First-principles data

| formula | case | method | remark | result |
|---|---|---|---|---|
| isolated neutral Nb–Sb atom pair | b = 0 trajectory on the lowest electronic state found, as a function of relative translational energy | scalar-relativistic r²SCAN | not checked against measurements | minimum approach distance at an energy of 1 eV 2.020 Å; minimum approach distance at an energy of 3 eV 1.934 Å; minimum approach distance at an energy of 10 eV 1.757 Å; minimum approach distance at an energy of 30 eV 1.522 Å; minimum approach distance at an energy of 100 eV 1.225 Å; minimum approach distance at an energy of 300 eV 0.951 Å |
| isolated neutral Fe–Ag atom pair | b = 0 trajectory on the lowest electronic state found, as a function of relative translational energy | scalar-relativistic PBE0 | not checked against measurements | minimum approach distance at an energy of 1 eV 1.953 Å; minimum approach distance at an energy of 3 eV 1.808 Å; minimum approach distance at an energy of 10 eV 1.581 Å; minimum approach distance at an energy of 30 eV 1.337 Å; minimum approach distance at an energy of 100 eV 1.058 Å; minimum approach distance at an energy of 300 eV 0.820 Å |
| an isolated pair of neutral Cd atoms | lowest electronic state found, head-on collision, by centre-of-mass energy | scalar-relativistic MP2 | not checked against measurements | minimum approach distance at an energy of 1 eV 2.340 Å; minimum approach distance at an energy of 3 eV 2.081 Å; minimum approach distance at an energy of 10 eV 1.787 Å; minimum approach distance at an energy of 30 eV 1.523 Å; minimum approach distance at an energy of 100 eV 1.235 Å |
| isolated neutral Be–Ta atom pair | b = 0 trajectory on the lowest electronic state found, as a function of relative translational energy | scalar-relativistic MP2 | not checked against measurements | minimum approach distance at an energy of 300 eV 0.575 Å; minimum approach distance at an energy of 1000 eV 0.3842 Å; minimum approach distance at an energy of 3000 eV 0.2459 Å |
| isolated neutral K–Cu atom pair | b = 0 trajectory on the lowest electronic state found, as a function of relative translational energy | scalar-relativistic CCSD(T) | not checked against measurements | minimum approach distance at an energy of 1 eV 1.875 Å; minimum approach distance at an energy of 3 eV 1.698 Å; minimum approach distance at an energy of 10 eV 1.442 Å; minimum approach distance at an energy of 30 eV 1.199 Å; minimum approach distance at an energy of 100 eV 0.926 Å; minimum approach distance at an energy of 300 eV 0.704 Å |
| isolated neutral Br–Ag atom pair | b = 0 trajectory on the lowest electronic state found, as a function of relative translational energy | scalar-relativistic CCSD(T) | not checked against measurements | minimum approach distance at an energy of 1 eV 1.841 Å; minimum approach distance at an energy of 3 eV 1.760 Å; minimum approach distance at an energy of 10 eV 1.597 Å; minimum approach distance at an energy of 30 eV 1.385 Å; minimum approach distance at an energy of 100 eV 1.126 Å; minimum approach distance at an energy of 300 eV 0.900 Å |
| isolated neutral As–Xe atom pair | b = 0 trajectory on the lowest electronic state found, as a function of relative translational energy | scalar-relativistic r²SCAN | not checked against measurements | minimum approach distance at an energy of 1 eV 2.732 Å; minimum approach distance at an energy of 3 eV 2.185 Å; minimum approach distance at an energy of 10 eV 1.825 Å; minimum approach distance at an energy of 30 eV 1.525 Å; minimum approach distance at an energy of 100 eV 1.196 Å; minimum approach distance at an energy of 300 eV 0.922 Å |
| isolated neutral W–Tl atom pair | b = 0 trajectory on the lowest electronic state found, as a function of relative translational energy | scalar-relativistic CCSD(T) | not checked against measurements | minimum approach distance at an energy of 300 eV 1.027 Å |
| isolated neutral Ni–Se atom pair | b = 0 trajectory on the lowest electronic state found, as a function of relative translational energy | scalar-relativistic Hartree-Fock | not checked against measurements | minimum approach distance at an energy of 1 eV 1.894 Å; minimum approach distance at an energy of 3 eV 1.756 Å; minimum approach distance at an energy of 10 eV 1.517 Å; minimum approach distance at an energy of 30 eV 1.268 Å; minimum approach distance at an energy of 100 eV 1.004 Å; minimum approach distance at an energy of 300 eV 0.793 Å |
| isolated neutral B–Cd atom pair | b = 0 trajectory on the lowest electronic state found, as a function of relative translational energy | scalar-relativistic CCSD(T) | not checked against measurements | minimum approach distance at an energy of 1000 eV 0.3918 Å; minimum approach distance at an energy of 3000 eV 0.2492 Å |
| an isolated pair of neutral N and Ne atoms | lowest electronic state found, head-on collision, by centre-of-mass energy | scalar-relativistic MP2 | not checked against measurements | minimum approach distance at an energy of 1 eV 1.880 Å; minimum approach distance at an energy of 3 eV 1.593 Å; minimum approach distance at an energy of 10 eV 1.121 Å; minimum approach distance at an energy of 30 eV 0.840 Å; minimum approach distance at an energy of 100 eV 0.613 Å; minimum approach distance at an energy of 300 eV 0.4364 Å |
| an isolated pair of neutral C and Hf atoms | lowest electronic state found, head-on collision, by centre-of-mass energy | scalar-relativistic MP2 | not checked against measurements; lacks spin-orbit coupling, which matters here | minimum approach distance at an energy of 1 eV 1.366 Å; minimum approach distance at an energy of 3 eV 1.319 Å; minimum approach distance at an energy of 10 eV 1.204 Å; minimum approach distance at an energy of 100 eV 0.831 Å |
| isolated neutral N–Ru atom pair | b = 0 trajectory on the lowest electronic state found, as a function of relative translational energy | scalar-relativistic Hartree-Fock | not checked against measurements | minimum approach distance at an energy of 3000 eV 0.2757 Å |
| an isolated pair of neutral Be and Ni atoms | lowest electronic state found, head-on collision, by centre-of-mass energy | scalar-relativistic ωB97M-V | not checked against measurements | minimum approach distance at an energy of 1 eV 1.395 Å; minimum approach distance at an energy of 3 eV 1.271 Å; minimum approach distance at an energy of 10 eV 1.071 Å; minimum approach distance at an energy of 30 eV 0.867 Å; minimum approach distance at an energy of 100 eV 0.654 Å; minimum approach distance at an energy of 300 eV 0.4663 Å |
| isolated neutral Ti–Mo atom pair | b = 0 trajectory on the lowest electronic state found, as a function of relative translational energy | scalar-relativistic ωB97M-V | not checked against measurements | minimum approach distance at an energy of 1000 eV 0.580 Å; minimum approach distance at an energy of 3000 eV 0.3991 Å |
| isolated neutral Be–Tc atom pair | b = 0 trajectory on the lowest electronic state found, as a function of relative translational energy | scalar-relativistic ωB97M-V | not checked against measurements | minimum approach distance at an energy of 1000 eV 0.3539 Å; minimum approach distance at an energy of 3000 eV 0.2133 Å |